Calculated properties

Neutral H in an interstitial position (H_i) in β-zirconium nitride chloride (relative to the pure elements, supercell of 24 atoms) was studied in SCAN (remark: doubtful: it includes the strain energy of another functional's geometry), where its defect formation enthalpy ΔH_f equals 1.58 eV.
Within PET-MAD-S 1.6 (machine-learned potential), a neutral Nb vacancy in NbWB4 (P-6m2) (48-atom cell, from the pure elements) is found to have a defect formation enthalpy ΔH_f of 4.49 eV.
Within PET-OMat-S (machine-learned potential), neutral Ga on the Al site (GaAl) in ordered Ga0.5Al0.5P (R3m, #160) (relative to the pure elements, supercell of 28 atoms) is found to have a defect formation enthalpy ΔH_f of 0.17 eV.
Within PBE+D3(BJ), a neutral O vacancy (VO) (next to 1 Ge and 2 Si) in SnGeSi2O8 (Cmmm, #65) (relative to the pure elements, supercell of 24 atoms) is found to have a defect formation enthalpy ΔH_f of 4.13 eV.
Within PBE+D3(BJ), a neutral In vacancy in InGaSSe (R3m) (28-atom cell, from the pure elements) is found to have a defect formation enthalpy ΔH_f of 2.58 eV.
A neutral N vacancy (VN) (site 4 of 4) in MgZnSi2N4 (P2_1, #4) (relative to the pure elements, supercell of 32 atoms) was studied in PBEsol (remark: doubtful), where its defect formation enthalpy ΔH_f equals 5.48 eV.
A neutral N vacancy (site 2 of 2) in beta-Ge3N4 (P63/m) (28-atom cell, Ge-rich) was studied in PET-OMat-S (machine-learned potential), where its defect formation enthalpy ΔH_f equals 2.18 eV.
A neutral Sn interstitial (Sn_i) in NbSn2S4Se2 (P3m1, #156) (relative to the pure elements, supercell of 36 atoms) was studied in PBE+D3(BJ), where its defect formation enthalpy ΔH_f equals 0.83 eV.
A neutral P vacancy (VP) in InAlPSb (R3m, #160) (relative to the pure elements, supercell of 28 atoms) was studied in r2SCAN, where its defect formation enthalpy ΔH_f equals 3.23 eV.
Within r2SCAN, a neutral Pd vacancy (VPd) (12-fold site) in Pt3Pd2Ni3Si4 (Pm, #6) (relative to the pure elements, supercell of 24 atoms) (remark: doubtful: it includes the strain energy of another functional's geometry) is found to have a defect formation enthalpy ΔH_f of 1.74 eV.
Within r2SCAN, neutral Li in an interstitial position (Li_i) in GeSb2SeTe3 (R3m, #160) (relative to the pure elements, supercell of 28 atoms) (remark: doubtful: it includes the strain energy of another functional's geometry) is found to have a defect formation enthalpy ΔH_f of -0.77 eV.
Within SevenNet-0 (machine-learned potential), a neutral S vacancy (VS) in NaCrSSe (R3m, #160) (relative to the pure elements, supercell of 28 atoms) is found to have a defect formation enthalpy ΔH_f of 2.30 eV.
Within PET-MAD-S 1.6+D3(BJ) (machine-learned potential), neutral Se on the S site (SeS) (site 4 of 5) in W4MoS5Se5 (Cm, #8) (relative to the pure elements, supercell of 30 atoms) is found to have a defect formation enthalpy ΔH_f of 0.55 eV.
A neutral Co-on-Nb antisite in TiNbCo4 (F-43m) (24-atom cell, from the pure elements) was studied in SevenNet-l3i5 (machine-learned potential), where its defect formation enthalpy ΔH_f equals 0.61 eV.
A neutral Te vacancy (VTe) (3-fold site) in alpha-antimony telluride (+3% biaxial (0001) strain, 35-atom supercell, Te-rich conditions) was studied in r2SCAN+rVV10 (remark: doubtful: it includes the strain energy of another functional's geometry), where its defect formation enthalpy ΔH_f equals 1.58 eV.
Within PBE+D4, neutral H in an interstitial position (H_i) in LiF (lithium fluoride) (I4/mmm, #139) (+0.5% biaxial (001) strain, 32-atom supercell, F-rich conditions) (remark: doubtful: it includes the strain energy of another functional's geometry) is found to have a defect formation enthalpy ΔH_f of 6.32 eV.
A neutral O vacancy (VO) (6-fold site) in hexagonal lanthanum oxide (P-3m1, #164) (oxygen-rich, 30 atoms/cell) was studied in PBEsol, where its defect formation enthalpy ΔH_f equals 6.43 eV.
Neutral Si on the Ge site (SiGe) in ordered Ge0.5Si0.5O2 (Cmmm, #65) (relative to the pure elements, supercell of 24 atoms) was studied in PBEsol (remark: doubtful: it includes the strain energy of another functional's geometry), where its defect formation enthalpy ΔH_f equals -2.70 eV.
Within PET-OMat-S (machine-learned potential), neutral Ge on the Si site (GeSi) in Sn2GeSiO8 (P2, #3) (relative to the pure elements, supercell of 48 atoms) is found to have a defect formation enthalpy ΔH_f of 2.81 eV.
Within PET-MAD-S 1.6 (machine-learned potential), neutral C in an interstitial position (C_i) in W3GeSi5 (Cm, #8) (relative to the pure elements, supercell of 27 atoms) is found to have a defect formation enthalpy ΔH_f of 3.79 eV.
Neutral Si on the W site (SiW) in W2MoSi6 (C222, #21) (relative to the pure elements, supercell of 36 atoms) was studied in PBE (remark: doubtful: it includes the strain energy of another functional's geometry), where its defect formation enthalpy ΔH_f equals 4.33 eV.
A neutral Al vacancy (VAl) in RuAl2 (I4/mmm, #139) (aluminum-rich, 27 atoms/cell) was studied in r2SCAN (remark: doubtful), where its defect formation enthalpy ΔH_f equals 2.89 eV.
A neutral O vacancy (next to 3 Mg and 3 Zn) in Mg3Zn2O5 (C2/m) (30-atom cell, from the pure elements) was studied in SevenNet-0 (machine-learned potential), where its defect formation enthalpy ΔH_f equals 5.54 eV.
A neutral Si vacancy (VSi) (site 6 of 7) in W3MoGeSi7 (Pm, #6) (relative to the pure elements, supercell of 24 atoms) was studied in PET-OMat-S (machine-learned potential), where its defect formation enthalpy ΔH_f equals 2.32 eV.